Computed values

Q: What does PBEsol give for the (100) facet of NpAsTe [P4/nmm] (8.1 Å thin film)?
A: The mean distance to the nearest neighbour is 2.858 Å, the distance between the film's outermost nuclei is 6.704 Å and the shortest distance between two atoms is 2.675 Å.

Q: What does HSE06 give for Zn substituting for In in TiVInC [P-3m1] (1 in 8)?
A: The density of states within about 0.4 eV of the Fermi level is 0.386 states/eV per atom.

Task: estimate the BEEF-vdW result for the (110) surface of DyAl [Pm-3m] (5.0 Å film).
Answer: surface energy 0.75 J/m2

Q: What does LDA give for a neutral Hf-site vacancy (V$_\text{Hf}$) (7-fold site) in Hf$_2$Te$_3$ [R$\bar{3}$] (supercell size: 30 atoms)?
A: The density of states within about 0.4 eV of the Fermi level is 0.433 states/eV per atom.

Task: estimate the PBEsol result for the (11$\bar{2}$0) facet of Ga$_2$Tb [P6/mmm] (8.4 Å thin film).
Answer: magnetic moment 2.01 μB/atom

Task: estimate the HSE06 result for In$_2$Cd$_2$O$_5$ [R3m].
Answer: lattice constant a 3.536 Å, lattice constant c 36.49 Å, density 6.739 g/cm³, mean distance to the nearest neighbour 2.155 Å and shortest distance between two atoms 2.041 Å

Task: estimate the MACE-MPA-0 (machine-learned potential) result for Ru$_2$MnTa$_3$ [P4/mmm].
Answer: shear modulus (Hill average) 62.18 GPa, Young's modulus (Hill average) 169.8 GPa, elastic constant C11 357.2 GPa, elastic constant C12 185.0 GPa, elastic constant C13 180.8 GPa and elastic constant C33 201.7 GPa

Task: estimate the HSE06 result for the (001) facet of α-cristobalite SiO$_2$ (8.8 Å thin film).
Answer: mean distance to the nearest neighbour 1.578 Å, distance between the film's outermost nuclei 8.025 Å and shortest distance between two atoms 1.509 Å

Q: What does WC give for Pd on the Ru site (Pd$_\text{Ru}$) (site 1 of 4) in Co$_5$Rh$_3$Ru$_4$ [P3m1] (25% Pd doping)?
A: The density of states within about 0.4 eV of the Fermi level is 1.288 states/eV per atom, the spin polarisation near the Fermi level is -2.71 %, the net spin moment of the cell is 7.684 μB and the largest spin moment on one atom is 1.756 μB.

Task: estimate the r²SCAN result for a (001)-oriented film of CsF$_2$ (thickness ≈ 11 Å) (remark: doubtful: the average over energy may be far from the value at the Fermi level itself, and can even change the other way).
Answer: density of states within about 0.2 eV of the Fermi level 0.923 states/eV per atom

Q: What does SCAN+rVV10 give for the (0001) facet of Al$_4$Rh$_3$ [R$\bar{3}$m] (20.2 Å thin film)?
A: The calculated band gap is 0.00 eV.

Q: What does HSE06 give for the (100) facet of ordered Mg$_{0.4}$Cd$_{0.6}$Se$_{0.4}$Te$_{0.6}$ [I$\bar{4}$m2] (6.7 Å thin film)?
A: The surface energy is 0.33 J/m2.